Calculated properties

1. cubic BaF<sub>2</sub>, La<sub>Ba</sub> center, site fraction 1/8: GGA-PBEsol (remark: doubtful) net spin moment of the cell 0.111 μB, largest spin moment on one atom 0.004 μB
2. orthorhombic aluminum tantalum niobium oxide Al<sub>2</sub>TaNbO<sub>8</sub> (Pnc2), Hf<sub>Ta</sub> center, site fraction 1/4: r²SCAN (remark: doubtful) net spin moment of the cell 0.338 μB, largest spin moment on one atom 0.070 μB